DFT results

| compound | symmetry | system | method | remark | result |
|---|---|---|---|---|---|
| NaCs2AsBr6 | Fm-3m, #225 | neutral copper in an interstitial position, 30-site supercell | PBEsol | - | net spin moment of the cell 1 μB; largest spin moment on one atom 0.242 μB |
| CaGe2O5 | Pbam, #55 | copper replacing germanium (5-fold site), 1-in-8 replacement | PBEsol | - | substitution energy 5.0 eV |
| W3TaS4Se4 | Pmm2, #25 | - | GFN1-xTB (tight binding) | - | density of states within about 0.4 eV of the Fermi level 0.361 states/eV per atom |
| Ni7Pt3 | Pmm2, #25 | - | EAM (force field) | - | shear modulus (Hill average) 62.48 GPa; Young's modulus (Hill average) 169.0 GPa; Poisson's ratio (Hill average) 0.352; longitudinal speed of sound in a polycrystal 4.452 km/s; transverse speed of sound in a polycrystal 2.127 km/s; elastic Debye temperature 311.3 K |
| SrBaGe3 | C2/c, #15 | tin replacing germanium (site 2 of 3), 1-in-18 replacement | r²SCAN | - | lattice constant a 4.919 Å; lattice constant b 28.07 Å; lattice constant c 4.215 Å; mean distance from the doped site to its 3 nearest neighbours 2.760 Å; change in volume per atom 1.561 % |
| Si2SSe3 | Cm, #8 | - | GW (G0W0@r2SCAN) | - | calculated widest gap near the Fermi level 3.882 eV; calculated gap between filled and empty levels 3.882 eV |
| Fe3RuTa2 | P63/mmc, #194 | neutral ruthenium on the iron site, 36-site supercell | HSE06 | - | density of states within about 0.4 eV of the Fermi level 0.579 states/eV per atom; spin polarisation near the Fermi level 17.74 %; net spin moment of the cell 50.57 μB; largest spin moment on one atom 3.160 μB |
| ReRb2I6(111) | Fm-3m, #225 | thickness t = 6.5 Å | PBEsol | not the ground state | surface energy 0.1 J/m2 |
| Zr2In9 | P-3m1 | Nb substituting for Zr, 1 in 6 | r²SCAN | - | density of states within about 0.4 eV of the Fermi level 0.406 states/eV per atom |
| ZnTlLiSe2 | C2/m, #12 | - | HSE12+SOC | - | calculated smallest direct gap 2.372 eV |
| Co2Ta | Fd-3m, #227 | arsenic replacing cobalt, 1-in-16 replacement | optB86b-vdW | - | density of states within about 0.4 eV of the Fermi level 1.286 states/eV per atom; net spin moment of the cell 0.002 μB; largest spin moment on one atom 0.001 μB |
| Ti4Zr | C2/m, #12 | tungsten replacing titanium, 1-in-24 replacement | LDA | doubtful: it includes the strain energy of another functional's geometry | substitution energy 0.5 eV |